With hybrid DFT (HSE06), we obtain for the (100) facet of BaCaCdAs2 (space group Cmc2_1, orthorhombic) (film thickness 8.8 Å) a mean nearest-neighbour distance of 2.814 Å, a separation of the film's two opposite outermost atomic planes of 6.978 Å and a minimum distance between any two atoms of 2.615 Å.

Calculations on the (110) facet of MgZrZn2 (space group P4/mmm, tetragonal) (film thickness 6.5 Å) with DFT (r2SCAN) yield a surface formation energy of 1.32 J/m2.

Calculations on Ca2AgGa5 (space group Cmcm) with PET-MAD-S 1.6 (machine-learned potential) yield an isotropic shear modulus μ (Hill approximation) of 31.81 GPa, an E_Hill of 79.87 GPa, a Poisson's ratio (Voigt–Reuss–Hill average) of 0.255, a polycrystalline longitudinal sound velocity of 4.230 km s⁻¹, a vt (polycrystal) of 2.425 km s⁻¹ and a Debye temperature derived from elastic moduli of 292.6 K.

Calculations on Zr4Co3Rh3Ni6 (space group Fmmm, orthorhombic) with PET-OMat-S (machine-learned potential) yield a formation energy of -0.44 eV per atom.

With HSEsol, we obtain for a sheet of SiTe (space group C2) (1 layer) (remark: doubtful: this k-mesh is coarse for a metal) an IP of 4.60 eV.

Calculations on a neutral H vacancy in SrAsH (space group R3m) (48-atom cell) with optB86b-vdW yield a calculated widest band gap in the vicinity of the Fermi level of 0.625 eV and a calculated occupied-unoccupied gap of 0.000 eV.

Calculations on the (101) facet of La4RhPd (space group P4/mcc, tetragonal) (film thickness 7.1 Å) with SevenNet-l3i5 (machine-learned potential) yield a surface formation energy of 0.35 J/m2.

With DFT-PBEsol, we obtain for Cd2Cu3Ga (space group P6_3/mmc, hexagonal) a formation energy of -0.09 eV per atom.